First-principles data

According to GW (G0W0@PBE), ordered GeS$_{0.5}$Se$_{0.25}$Te$_{0.25}$ (Pm) (+2% biaxial strain in the (001) plane, other dimensions held) has a calculated smallest direct gap of 1.154 eV.

According to SCAN, 2H-WTe2 (P63/mmc) has a calculated smallest direct gap of 1.069 eV.

At the PBEsol level, 10H-SZn (P6$_{3}$mc) (+3% uniaxial strain along [11-20]) shows a calculated smallest direct gap of 1.979 eV. Experiment gives unstrained SZn (β, F-43m) a band gap of 3.6 eV (0 K).

According to HSE06@PBE, a 2D sheet of ordered Sn$_{0.5}$Ge$_{0.5}$S has a calculated smallest direct gap of 1.953 eV.